We ran MACE-MPA-0 (machine-learned potential) on Nb4ZrN5 (space group R-3m) and found that its softest optical mode frequency at q = 0 (negative if unstable) is -41.63 1/cm. When GeSi₃O₈ (space group P3, no. 143) is calculated with rigid-ion Morse (force field), the average volume per atom is 18 Å³ per atom. When CoNi₄Si₁₀ (space group C2/m, no. 12) is calculated with DFT (PBE), the average volume per atom is 13 Å³ per atom. We ran DFT (PBEsol) on Na₂TaNbO₆ (space group P4/mmm, no. 123) (remark: without LO-TO splitting) and found that its highest phonon wavenumber at q = 0 (without LO–TO splitting) is 882 1/cm. We ran DFT (PBEsol) on InGaPAs (space group R3m, no. 160) and found that its formation energy per atom is -0.3 eV atom⁻¹. We ran DFT (PBEsol) on Na2TiO3 (space group C2/c) (+0.5% uniaxial strain along [001]) and found that its cell parameter a is 5.299 Å, its b is 9.181 Å, its unit-cell edge length c is 10.96 Å, its volumetric mass density is 3.587 g/cm^3, its average nearest-neighbor distance is 2.071 Å and its d_min(Ti–first shell) is 1.972 Å. As measured, unstrained Na2TiO3 (phase not stated) has a density of 3.19 g/cm³. We ran DFT (PBEsol) on Sn4GeSi7 (space group Pm) (-3% biaxial strain in the (001) plane) and found that its cell parameter a is 6.919 Å, its b is 4.001 Å, its unit-cell edge length c is 10.16 Å, its volumetric mass density is 4.394 g/cm^3, its average nearest-neighbor distance is 2.396 Å and its d_min(Ge–first shell) is 2.407 Å. When L10 MnGa (space group P4/mmm) is calculated with DFT-LDA, the formation energy per atom is -0.1 eV atom⁻¹.